Calculated properties

According to DFT (PBEsol), ScMoCr4 (F-43m) has a minimum optical phonon frequency ω_min at the Γ point (imaginary modes negative) of 188.2 cm⁻¹. At the rVV10 level, Te2Se (P63mc) (ε_[1-100] = +3%, uniaxial) shows a minimum optical phonon frequency ω_min at the Γ point (imaginary modes negative) of 22.42 cm⁻¹. At the PET-OMat-S (machine-learned potential) level, CrB2 (chromium diboride) (R-3m) (in the unit cell of MoB2) shows a minimum optical phonon frequency ω_min at the Γ point (imaginary modes negative) of 192.3 cm⁻¹. At the DFT (PBEsol) level, A15 trivanadium silicide (Pm-3n) (ε_[111] = +0.8%, uniaxial) shows a minimum optical phonon frequency ω_min at the Γ point (imaginary modes negative) of 113.3 cm⁻¹. At the DFT (PBEsol) level, InSn (P4/mmm) (3 GPa) shows a minimum optical phonon frequency ω_min at the Γ point (imaginary modes negative) of 29.99 cm⁻¹. According to PET-MAD-S 1.6 (machine-learned potential), Ir4PtAl5 (P4/mmm) (remark: doubtful: it relaxed to a cell whose proportions differ from the given one's by over 8%) has a minimum optical phonon frequency ω_min at the Γ point (imaginary modes negative) of 60.25 cm⁻¹. At the r2SCAN meta-GGA level, RbKAuBi (Ama2) shows a minimum optical phonon frequency ω_min at the Γ point (imaginary modes negative) of 28.42 cm⁻¹. According to DFT (PBEsol), Al5N2P3 (R3m) has a minimum optical phonon frequency ω_min at the Γ point (imaginary modes negative) of 69.43 cm⁻¹.